Calculated properties

formula	symmetry	case	method	theoretical widest gap near the Fermi level [eV]	theoretical gap between filled and empty levels [eV]
Al6N5As	R3	Ge substituting for As, 1 in 4	PBEsol	1.425	0.203
Pb2BaS3	No. 164	-	HLE17	2.089	2.089